Computed values

[r²SCAN+rVV10] CoRu5Sn6 (C2/m, no. 12): average volume per atom = 19.2 Å^3/atom
[r²SCAN+D3(BJ)] VPt3Se6Te2 (P3m1, no. 156): average volume per atom = 21.8 Å^3/atom
[SevenNet-l3i5 (machine-learned potential)] Ag12NiIn3 (P4/mmm, no. 123): average volume per atom = 18.4 Å^3/atom
[r²SCAN+rVV10] Ni5AuIn9 (P31m, no. 157): average volume per atom = 18.1 Å^3/atom
[MACE-MPA-0 (machine-learned potential)] Sn2Si4C3Ge3 (Pmm2, no. 25): average volume per atom = 17.6 Å^3/atom
[PBEsol] MnMoPtNi (Pmmm, no. 47) (remark: doubtful): average volume per atom = 12.9 Å^3/atom
[PET-OMat-S (machine-learned potential)] Au2CuAlTe4 (Aem2, no. 39): average volume per atom = 29.3 Å^3/atom
[rev-vdW-DF2] ZrMo2SnS8 (P2/m, no. 10), at 4 gigapascals: average volume per atom = 18.5 Å^3/atom